Calculated properties

Crystal  Symmetry  Case  Theory  Remark  Result
L-Mg2NF  -  (001) slab, slab thickness = 10.0 Å  r2SCAN meta-GGA  -  electron affinity χ 1.81 eV
KAg3CdC6N6  P312  neutral H interstitial, 34-atom cell  DFT (PBEsol)  doubtful: the cell isn't fully relaxed  calculated maximum bandgap in the neighbourhood of the Fermi energy 1.510 eV; calculated E_LUMO − E_HOMO 0.068 eV
MnTi2O4  I41/amd  neutral Mn vacancy, 28-atom cell  PBEsol+DMFT  -  long-time d-shell moment in the paramagnet (maximum over sites) 4.779 μ_B; max. d-shell μ_inst 4.803 μ_B
rhombohedral Ni2TeSe3  R-3m, #166  -  r2SCAN+rVV10  -  electronic DOS in a window of about ±0.4 eV centered on the Fermi energy 0.497 states/eV per atom
rhombohedral Ti2Mo5  R-3m, #166  (0001) slab, slab thickness = 6.4 Å  r2SCAN meta-GGA  -  surface energy σ 3.55 J m-2
half-Heusler NaCdAs  -  (110) slab, slab thickness = 13.8 Å  r2SCAN meta-GGA  -  average nearest-neighbor distance 2.783 Å; slab thickness between the outermost nuclei 12.34 Å; minimum distance between any two atoms 2.680 Å
monoclinic AlVO3  C2/m, #12  -  DFT (PBEsol)  -  largest atomic spin magnetic moment 1.822 μ_B
monoclinic Cu2In2S3Te  C2, #5  -  HSE06 hybrid DFT  -  calculated maximum bandgap in the neighbourhood of the Fermi energy 1.177 eV; calculated E_LUMO − E_HOMO 1.177 eV
Rb2Cd5As4  Cmcm  neutral Cd vacancy (site 2 of 3), 44-atom cell, from the pure elements  r2SCAN meta-GGA  -  E_f 1.47 eV
tetragonal LaCoGe3  I4mm, #107  -  SG4  -  electronic DOS in a window of about ±0.4 eV centered on the Fermi energy 0.393 states/eV per atom
orthorhombic Ba6Mg2In  Fmmm, #69  (100) slab, slab thickness = 12.1 Å  DFT (PBEsol)  -  workfunction 2.58 eV
Na2AuCoO4  Amm2  -  r2SCAN+rVV10  not the ground state  largest atomic spin magnetic moment 1.619 μ_B
orthorhombic Pt2PdGe  Fmmm, #69  neutral Ge antisite on the Pd site (Ge_Pd), 32-site supercell  v2-sregTM  -  electronic DOS in a window of about ±0.4 eV centered on the Fermi energy 0.412 states/eV per atom
orthorhombic Y2Pt3NiGe4  C222, #21  Al atom occupying a Ge lattice site (Al_Ge) (site 2 of 3), 1 in every 12 substituted  WC  doubtful: it includes the strain energy of another functional's geometry  substitutional energy -0.82 eV
orthorhombic FeBiO4  Cmmm, #65  -  PBEsol+U  -  magnetic moment per atom 0.84 Bohr magnetons per atom
Pd2Si  P31m  Sn substituting for Pd (4-fold site), 1 in 18  HSE06 hybrid DFT  -  substitutional energy 3.45 eV
monoclinic Zr2NiGe2  C2/m, #12  Pd atom occupying a Ni lattice site (Pd_Ni), 1 in every 6 substituted  DFT (PBEsol)  -  substitutional energy 0.07 eV
monoclinic YSc3Al4N8  Cm, #8  neutral vacant N site (Va_N) (site 6 of 8), vs. pure elements, 48 atoms/cell  r2SCAN+D3(BJ)  -  E_f 4.65 eV
Mg5Zn3O8  Pm  -  DFT-LDA  doubtful: it includes the strain energy of another functional's geometry  energy of mixing ΔE_mix (reference states: ZnO and MgO, both in space group R3m) -7.686 meV per atom
TiMo2Al2  -  (100) film, about 10 Å thick (on the ordered crystal's own axes), with Pt for the outermost Al  rVV10  -  workfunction 4.63 eV
tetragonal CaAg4P2  P42/mnm, #136  (001) slab, slab thickness = 10.2 Å  DFT (PBEsol)  -  electronic DOS in a window of about ±0.2 eV centered on the Fermi energy 0.169 states/eV per atom
tetragonal LaCuNiGe2  P4/nmm, #129  (100) slab, slab thickness = 4.2 Å  DFT (PBEsol)  -  electronic DOS in a window of about ±0.2 eV centered on the Fermi energy 0.484 states/eV per atom
monoclinic Hf2Zr2Al2C5  Cm, #8  Fe atom occupying an Al lattice site (Fe_Al) (4-fold site), 1 in every 6 substituted  r2SCAN meta-GGA  -  substitutional energy 2.25 eV
cubic antiperovskite Ba3SnN  -  Ge atom occupying a Sn lattice site (Ge_Sn), 1 in every 8 substituted  r2SCAN meta-GGA  -  substitutional energy 0.71 eV
Ca3Pd8Au  R3m  -  DFT (PBEsol)  -  electronic DOS in a window of about ±0.4 eV centered on the Fermi energy 0.547 states/eV per atom
monoclinic Ba2MgB2S6  C2/m, #12  -  HISS+SOC  -  calculated E_gap 3.24 eV
GaAlTe3  Cc  -  HSE06 hybrid DFT  -  cell length a 7.293 Å; cell length b 12.83 Å; lattice parameter c 7.250 Å; theoretical density 4.947 g/cc; average nearest-neighbor distance 2.600 Å; lattice angle β of the conventional cell 108.4 degrees
Pb2Sn6Se5S3  Cm  -  r2SCAN+rVV10  -  theoretical density 6.353 g/cc; average nearest-neighbor distance 2.695 Å; cell length a 12.65 Å; cell length b 8.347 Å; lattice parameter c 8.633 Å; lattice angle β of the conventional cell 112.0 degrees
Ti2SnS6  P-31m  Bi substituting for Ti, 1 in 6  r2SCAN+D3(BJ)  -  electronic DOS in a window of about ±0.4 eV centered on the Fermi energy 0.178 states/eV per atom
tetragonal EuGa2Al2  I4/mmm, #139  neutral Ga antisite on the Al site (Ga_Al), vs. pure elements, 25 atoms/cell  DFT (PBEsol)  -  E_f 0.00 eV
orthorhombic Cu2Al  Cmcm, #63  (001) slab, slab thickness = 10.6 Å  DFT-LDA  -  calculated E_gap 0.00 eV
orthorhombic Pd2PtNi5  Cmmm, #65  -  DFT (PBEsol)  -  mean Pd–neighbor distance (12 nearest neighbors) 2.581 Å